Simulation summary

| Crystal | Space group | System | Method | Remark | Density of states within about 0.2 eV of the Fermi level [states/eV per atom] |
|---|---|---|---|---|---|
| orthorhombic Nb1 Ni3 | Pmmn | - | mTASK | doubtful: the run may have ended in a false, metastable or unconverged electronic or spin state | 0.588 |
| tetragonal Fe1 Ti2 | I4/mmm | (110) slab, film thickness 8.3 Å | LDA | - | 0.890 |